With DFT (PBEsol), we obtain for HfZrO4 in P212121 an average bond length from Zr to its 7 closest atoms of 2.149 angstrom.

With DFT (PBE), we obtain for the hafnium zirconium oxide Hf3ZrO8 in P1, triclinic an average bond length from Zr to its 7 closest atoms of 2.171 angstrom.

Calculations on monoclinic zirconia with DFT (PBEsol) yield an average bond length from Zr to its 7 closest atoms of 2.153 angstrom.